Computed values

Calculations on orthorhombic Mg3RuPd2InPb2 (Amm2, #38) with PBEsol yield a calculated energy gap of 0.00 eV.
With WC, we obtain for hexagonal Sc6ZnS2 (P-62m, #189) (P-62m order with 0% unlike pairs) a density of states within about 0.4 eV of the Fermi energy of 1.211 states/eV per atom.
Calculations on orthorhombic Mn3Pd (Imm2, #44) with PBEsol yield a D_calc of 9.909 g/cm3, a mean nearest-neighbour distance of 2.444 Å, a unit-cell parameter a of 2.540 Å, a b-axis lattice constant of 8.099 Å, a c-axis lattice parameter of 4.419 Å and an average distance from the Mn site to its 12 nearest neighbors of 2.522 Å.
Calculations on monoclinic TiPdAu6 (C2/m, #12) with PBEsol yield a formation energy from the elements of -0.22 eV/atom.
Calculations on orthorhombic Ta5In3 (Cmmm, #65) with PET-OMAD-S (machine-learned potential) yield a bulk modulus B0 of 159 GPa.
With r²SCAN+SOC, we obtain for tetragonal AuCu2Al3 (P4/mmm, #123) a calculated energy gap of 0.00 eV.
Calculations on trigonal PtZrSnSe6 (P312, #149) with TM (remark: doubtful: it includes the strain energy of another functional's geometry) yield a formation energy from the elements of -0.66 eV/atom.
With PET-OMAD-S (machine-learned potential), we obtain for hexagonal LaCuGa (P63/mmc, #194) a polycrystalline shear modulus in the Voigt-Reuss-Hill approximation of 21.73 GPa, an E_VRH of 58.61 GPa, an elastic constant C11 of 127.8 GPa, an elastic constant C12 of 66.92 GPa, an elastic constant C13 of 49.04 GPa and an elastic constant C33 of 58.94 GPa.
With TM, we obtain for trigonal BaPtBiO6 (P312, #149) (remark: doubtful: the average over energy may be far from the value at the Fermi level itself, and can even change the other way) a density of states within about 0.4 eV of the Fermi energy of 0.623 states/eV per atom.
With HSE06+BSE, we obtain for hexagonal La2O3 (P-3m1, #164) (remark: doubtful) a binding energy of the lowest zero-momentum exciton of 0.477 eV and an index of refraction n at a wavelength of 589 nm accounting for electron-hole attraction of 2.204. Measurements on La2O3 (P-3m1) find a refractive index of 2.03 (at 589 nm, only one index listed).
Calculations on orthorhombic PbSn2Se3 (Immm, #71) with r2SCAN yield a D_calc of 6.745 g/cm3, a mean nearest-neighbour distance of 3.008 Å, a unit-cell parameter a of 4.289 Å, a b-axis lattice constant of 6.072 Å, a c-axis lattice parameter of 12.88 Å and an average distance from the Se site to its 6 nearest neighbors of 3.036 Å.
Calculations on Mg12Zn2In3Ga (P-6) with PBEsol yield an atomic volume of 20.8 Å³/atom.
With r2SCAN, we obtain for orthorhombic SnVF5 (Immm, #71) (spins ferromagnetic) a formation energy from the elements of -2.83 eV/atom.
With r2SCAN, we obtain for orthorhombic Ag5Au2SnSb (Imm2, #44) (remark: doubtful: it relaxed to a cell whose proportions differ from the given one's by over 8%) a formation energy from the elements of 0.06 eV/atom.
Calculations on orthorhombic CdZrF6 (Cmme, #67) (on the lattice of PbZrF6) with HLE16 yield a CBM effective mass of 1.75 m_0.
Calculations on rhombohedral CuRh5Al9 (R3, #146) (at 9 GPa) with PBEsol yield an atomic volume of 14.4 Å³/atom.